NbTaO3 (Cm, No. 8) by GGA-PBEsol -> density of states within about 0.4 eV of the Fermi energy 0.230 states/eV per atom
InAlPAs (Cc), neutral Al-on-As antisite, 32-atom cell by GGA-PBEsol (remark: doubtful: the moment doesn't fit the electron count, so bands are partly filled on this k-mesh) -> net spin magnetization integrated over the cell 0.936 μ_B, maximum local spin moment 0.085 μ_B
ferroelectric NbLiO3 (R3c, No. 161), (11-20) face, d_slab = 7.8 Å by HSE06@PBE -> VBM depth below vacuum 8.33 eV
corundum-type In2O3 (R-3c), (0001) surface, 9.7 Å film by revPBE+D3(BJ) (remark: doubtful: it includes the strain energy of another functional's geometry) -> specific surface energy 1.53 J/m^2
Li2TaNbO6 (R3), neutral Nb vacancy, 40-atom cell by DFT-LDA -> calculated largest Eg near the Fermi energy 2.967 eV, calculated energy of the lowest unoccupied state relative to the highest occupied state 0.000 eV
NaAgO (F-43m), (110) surface, 10.1 Å film by GGA-PBE -> specific surface energy 0.17 J/m^2
ScInO3 (R3c, No. 161) by MACE-MPA-0 (machine-learned potential) -> volume 12.6 A^3/atom
Li2ClI (R-3m), (11-20) surface, 8.0 Å film by PET-OMat-S (machine-learned potential) -> specific surface energy 0.08 J/m^2
Al2NP (R-3m), C substituting for N, 14.3% C by r2SCAN+D4 -> density of states within about 0.4 eV of the Fermi energy 0.148 states/eV per atom
Ga2Au4Li8AsP (Pm, No. 6) by GGA-PBEsol -> enthalpy of formation -0.54 eV atom⁻¹
ZnCd3Se2Te2 (Cmm2, No. 35) by GGA-PBE -> enthalpy of formation -0.54 eV atom⁻¹
TiSnS2Se2 (P3m1) by DFT-LDA -> calculated energy of the lowest unoccupied state relative to the highest occupied state 0.070 eV
Zr2NiCoO6 (R3, No. 146) by DFT-LDA -> net magnetic moment μ 0.50 μB per atom
Y4SbAsS3 (P-6m2, No. 187) by GGA-PBEsol -> enthalpy of formation -1.60 eV atom⁻¹
2H-SiGe by GGA-PBEsol -> volume 21.7 A^3/atom
Si6CGe5 (P3m1) by DFT-LDA -> density of states within about 0.4 eV of the Fermi energy 0.085 states/eV per atom
AuMg3 (P6_3/mmc, No. 194), (0001) face, d_slab = 8.6 Å by GGA-PBE -> density of states within about 0.2 eV of the Fermi energy 0.380 states/eV per atom
NbSi3C4 (P3m1, No. 156), neutral Si vacancy (VSi) (site 1 of 3), 32 atoms/cell by rSCAN -> density of states within about 0.4 eV of the Fermi energy 0.283 states/eV per atom
Nb3Ta3Hf2C8 (Cm, No. 8) by PET-OMat-S (machine-learned potential) -> enthalpy of formation -0.71 eV atom⁻¹
Li3Na3Sb2 (P3m1, No. 156), (11-20) face, d_slab = 5.1 Å by GGA-PBE -> VBM depth below vacuum 2.46 eV
NbIr2BiS8 (Pmn2_1, No. 31), atomically thin sheet, thickness of 2 layers by PBE+D3(BJ) (remark: doubtful: the gap is so narrow that the bands may be crossed or inverted) -> calculated E_gap 0.03 eV
LiNa2N3O6 (Cm, No. 8), neutral O vacancy (VO) (site 1 of 2), 24 atoms/cell by GGA-PBEsol -> net spin magnetization integrated over the cell 2 μ_B
In5P2As2Sb (I-4m2, No. 119), (100) face, d_slab = 8.6 Å by GGA-PBEsol -> electron affinity χ 4.07 eV
ε-SnCu3 (Pmmn, No. 59), (100) face, d_slab = 4.3 Å by GGA-PBEsol -> workfunction 4.66 eV